With r²SCAN, we obtain for the 12 O atoms (those within 4 Å of the defect) at an O vacancy holding one H (charge +1; as H on metal; the missing O was bonded to 1 Ga and 2 Zn; nearest metals Ga at 1.5 Å, Zn at 2.0 Å, Zn at 2.6 Å, Ga at 2.9 Å and Ga at 2.9 Å) in a-InGaZnO4 cooled at a rate of 3 × 10¹² K/s (remark: not checked against measurements; a learned potential made the glass; includes a lasting rearrangement of the glass; without the cell's charged background, about 0.2 eV higher per unit of positive charge) a mean initial-state O 1s binding-energy shift (relative to the same atoms without the defect) of -0.02 eV.

Calculations on a C atom (in C4H10Al; bonded to 2 H, C and Al; one of 2 alike) of reacted AlEt3 (split into C4H10Al (on O) and C2H5 (on Si)) on amorphous SiO2 surface at a coverage of 4.1 Si-CH3 groups per nm² (adsorption density 0.69 nm⁻²) with HSE06 ΔSCF on r2SCAN+rVV10 geometries (remark: its lab check passed, but had no case like this; one small patch, and a learned potential made the glass; other products may be lower) yield a core-level C 1s binding energy (from the vacuum level of the adsorbate-free surface, calibrated to one measured line) of 289.17 eV.

With ωB97M(2) with measured sublimation enthalpies, we obtain for the reaction Ru(acac)3(g) + 9/2 H2(g) → Ru(s) + 3 CH3CCH(g) + 3 C2H2(g) + 6 H2O(g) (acac: acetylacetonate) (remark: the same calculation in ωB97M-V missed its lab check) a reaction enthalpy at 298 K of 9.41 eV.

With rev-vdW-DF2//r2SCAN+rVV10, we obtain for the reaction Ge2H6(g) → GeH3* + GeH3* (dissociative adsorption) at the two atoms of the upper terrace's last dimer (bare Si and bare Si) on otherwise H-passivated Si(001)-2×1 surface with rebonded SB steps (A = 4.73 nm² per surface cell) (remark: r2SCAN+rVV10 missed its lab check on barriers; other bonds change too; the product isn't quite the equation's) a reverse barrier of 1.31 eV.

Calculations on a C atom (bonded to 3 H and C) of intact adsorbed EtSH on Al2O3 (amorphous, 7.2 surface OH per nm²) (adsorption density 0.90 nm⁻²) with r2SCAN+rVV10 (remark: one small patch, and a learned potential made the glass; the surface is metastable, as it has a lower form) yield a bond length C-H of 1.09 Å, a bond length C-C of 1.51 Å and a height above the adsorbate-free surface's top heavy atom of 0.9 Å.

With r2SCAN+rVV10, we obtain for the reaction Si-H + HF → Si-F + H2 of one molecule with one Si-H bond in hydrogenated a-SiC containing 42 atom % H (Si40C44H60 supercell) (on average for 3 bonds taken as representative) (remark: this method missed its lab check on reaction energies; the glass is a bond-switching model) a reaction energy (from the free gas and the empty glass, with the by-product removed to the gas, negative if favourable) of -1.36 eV.

Calculations on the reaction O-H* + HfCp(NMe2)3 → O-Hf(C5H5)(NMe2)2* + HNMe2 (HfCp(NMe2)3 = (cyclopentadienyl)tris(dimethylamido)hafnium) at a full inhibitor layer of CF3COOH (bound by CF3COOH + OH* → C2O2F3* + H2O; 4.2 per nm²) on amorphous HfO2 with 6.7 OH per nm² (1.19 nm² cell, gas at 10 Pa) with transition-state theory on ωB97M-V//r2SCAN+rVV10 (remark: not checked against measurements; an unconfirmed saddle; one patch of a glass that a learned potential made; with estimated vibrations) yield a Arrhenius activation energy of the reaction from the adsorbed state (250 °C) of 1.75 eV, a log10 of the rate constant of the reaction from the adsorbed state in s⁻¹ (250 °C) of -6.2 and a log10 of the reaction probability per collision (250 °C) of -18.8.